C_P-doped InAlP2 (P-4m2) at 3.12% site fraction, 6.8×10²⁰ C/cm³, non-SOC calculation, ordered alloy host at its undoped r2SCAN lattice constants, periodic neutral impurity array
functional: HSE06 on r²SCAN geometries
remark: not checked against measurements
M_rms·V_cell for dopant scattering of holes (q = 0.55 Å⁻¹, states 0.19 eV from Ev): 31 eV Å³

interstitial Ag in phosphosilicate glass, one P to every eight Si, charge -1, Fermi level at the gap centre, ⟨lowest-energy site⟩ averaged over the simulation cells
functional: DFT-r2SCAN
remark: not checked against measurements; the glass is a bond-switching model
incorporation energy with respect to bulk Ag: 3.45 eV
dissolution energy with respect to a free Ag atom: 0.58 eV

hydroxylated α-Al2O3(0001), with 15.3 bridging OH per nm², band of the symmetric C-H stretch of CH3 bonded to Al (2 modes per cell) at the reacting site after the step O-SiMe3* + AlMe3 → O-AlMe2* + SiMe4 (earlier: SiMe3(NMe2) binds at O-H and loses NMe2 as HNMe2), 1.4 nm² cell
functional: DFT-PBEsol
remark: not checked against measurements; the product may have lower forms; rough, from few k-points
IR band intensity per simulation cell (sum over both field directions parallel to the surface): 27 km/mol

amorphous MgSiO3, reaction Mg-O + HCl → Mg-Cl + H-O of one molecule with one Mg-O bond, at one 3.71 Å bond picked for a low transition state, with the attacked Mg bonded to 5 O, and the leaving O to 2 Si and 1 Mg at angles of 66°, 116° and 143° to the bond, in the product
functional: r²SCAN+rVV10
remark: a learned potential made the glass; other bonds change too; the molecule falls apart with no barrier; the attacked bond doesn't fully break
distance of the departing oxygen atom from the attacked magnesium atom: 3.12 Å
Mg–Cl distance (attacked atom to the molecule's Cl): 2.57 Å
Cl–H distance (Cl from the molecule, H the transferred atom): 3.45 Å
r(leaving O···transferred H): 1.09 Å

H + Al(C2H5)3 → H2 + Al(C2H4)(C2H5)2 (abstraction, gas phase)
functional: ωB97X-D3(BJ)
length of the reacting C–H bond in the first reactant: 1.10 Å
Mayer's bond order for the reacting carbon-hydrogen bond in the first-listed reactant: 0.96
Al Hirshfeld charge (first reactant): 0.57 e
Hirshfeld partial charge on C at the reaction center of the first reactant: -0.12 e

a-HfO2 (6.7 F/nm²), Cl atom (bonded to Hf; one of 3 alike) of intact adsorbed HfCl4, surface concentration Γ = 0.84 nm⁻²
functional: PBEsol ΔSCF on r²SCAN+rVV10 geometries
remark: not checked against measurements; one small patch, and a learned potential made the glass; the surface is metastable, as it has a lower form; a bond of the surface opens
ΔBE(Cl 2p3/2) vs. Cl bonded to Hf in HfCl4(g): -2.06 eV

zincite (ZnO), molybdenum substitutional on zinc (Mo_Zn), M_tot = 1 μ_B at q = +3, M_tot = 2 μ_B at q = +2
functional: DFT-r2SCAN
remark: from an extrapolated curve; such values missed their lab check
lattice relaxation energy in charge state +2, starting from the relaxed structure of charge state +3: 0.89 eV
Huang–Rhys factor for lattice relaxation after the charge-state change +3 → +2, evaluated in charge state +2: 25

amorphous In-Zn oxide (In:Zn = 1:3), O atom (bonded to 3 Zn; 2.94 Å from the defect) at interstitial H (charge +1; as a hydroxyl; nearest metals Zn at 2.3 Å, Zn at 2.4 Å, In at 2.7 Å, Zn at 2.9 Å and Zn at 3.2 Å)
functional: DFT-r2SCAN
remark: such values missed their lab check; a learned potential made the glass; includes a lasting rearrangement of the glass
¹⁷O QCC (C_Q): -4.00 MHz
quadrupolar asymmetry parameter ηQ: 0.71